Simulation summary

Q: What does r2SCAN give for the (111) surface of Ca-Sn compound CaSn (space group Cmcm)?
A: The WF is 3.71 eV.

Q: What does r2SCAN give for the (013) surface of Ti-Fe-Co compound TiFeCo (space group Imma)?
A: The WF is 4.18 eV.

Q: What does r2SCAN give for the (001) surface of Ta-Ni-Rh compound Ta<sub>10</sub>Ni<sub>2</sub>Rh<sub>3</sub> (space group Pnnm) (nonmagnetic calculation)?
A: The WF is 4.02 eV.

Task: estimate the r2SCAN result for the (101) surface of Cu-Au compound Cu<sub>2</sub>Au<sub>5</sub> (space group C2/c).
Answer: WF 4.83 eV

Q: What does r²SCAN+rVV10 give for the (011) surface of Y2C2Te (space group Pnma)?
A: The WF is 2.46 eV.

Q: What does r2SCAN give for B1 N1 Zr4(100) (space group P4<sub>1</sub>22)?
A: The WF is 3.41 eV.

Task: estimate the r2SCAN result for the (110) surface of Li-Sm-Ni compound LiSm<sub>4</sub>Ni (space group F-43m) (nonmagnetic calculation).
Answer: WF 2.90 eV

Task: estimate the r2SCAN result for the (031) surface of Tm-Ru compound Tm<sub>3</sub>Ru (space group Pnma).
Answer: WF 3.18 eV